{"formula": "α-cristobalite SiO2(101) surface with 4.9 single silanol groups per nm²", "case": "band of the Si-O stretch of OH bonded to Si (mixed with the motion of the slab's own bonds; one mode per cell) at the reacting site before the step O-HfCl3* + H2Se → O-HfCl2(SeH)* + HCl (earlier: HfCl4 binds at O-H and loses Cl as HCl), 1.6 nm² supercell", "xc": "DFT (PBEsol)", "bond length averaged over the stretching bonds [angstrom]": 1.628}